Crystal	Symmetry	System	Method	Surface energy [J/m²]
Ba(O2)2	C2/c	(021) surface	r2SCAN meta-GGA	0.29
silver zinc gallium oxide AgZn₂GaO₄	I4̄2m	(110) facet	r2SCAN meta-GGA	1.10
intermetallic V₄Ru₅Zn (101̄7)	R3̄m	-	r2SCAN meta-GGA	2.71
Y6GeS4	Cmcm	(013) surface	r2SCAN+rVV10	1.17
intermetallic PmCd₂Sn (001)	P4/mmm	-	r2SCAN meta-GGA	0.73
zirconium tin sulfide Zr₄SnS₈	R3̄m	(0001) facet	r2SCAN+rVV10	0.25
lithium tantalum nitride Li₂Ta₃N₅	C2/m	(010) facet	r2SCAN meta-GGA	1.22
Mg2In	P-62m	(11-20) surface	r2SCAN meta-GGA	0.73
Sc2SnO5	C2/c	(201) surface	r2SCAN meta-GGA	0.98
CNSOF₅ (201)	Pnma	-	r2SCAN+rVV10	0.15
PrRhSi2	Cmcm	(100) surface	r2SCAN meta-GGA	1.57
intermetallic BaPdBi (101̄1)	P6̄m2	-	r2SCAN meta-GGA	0.59